Tl3Cd2NiF9 (thallium cadmium nickel fluoride) (P-3m1, no. 164); r²SCAN+U; hole mass (in the ab plane): 2.6 m_e; hole mass (along c): 3.6 m_e
Cs2NaBP2 (C2/m, no. 12); r²SCAN+rVV10; hole mass (along b): 2.3 m_e; hole mass (at 8° from c): 2.5 m_e; hole mass (at 8° from the normal to the bc plane): 8.3 m_e
beta-RuP4 (P-1); r2SCAN; hole mass (at 39° from b): 0.40 m_e; hole mass (at 29° from the normal to the ac plane): 1.1 m_e; hole mass (at 41° from c): 1.5 m_e
Na5CoO4 (sodium cobalt oxide) (Pbca, no. 61); r²SCAN+U; hole mass (along a): 3.8 m_e; hole mass (along b): 30 m_e